Task: estimate the r2SCAN+rVV10 result for K2Ac2US6 (space group C2/m).
Answer: U-site μ<sub>spin</sub> magnitude (incl. SOC) 1.78 μ_B and net spin moment with SOC 1.89 μB per formula unit